First-principles data

KSbClF3 (Pbca); r2SCAN; Bader partial charge averaged over K sites: 0.90 e; Bader partial charge averaged over Sb sites: 2.13 e; Bader partial charge averaged over Cl sites: -0.73 e; Bader partial charge averaged over F sites: -0.77 e
Sc2PtAg (Fm-3m); r2SCAN; Bader partial charge averaged over Sc sites: 1.63 e; Bader partial charge averaged over Pt sites: -2.18 e; Bader partial charge averaged over Ag sites: -1.07 e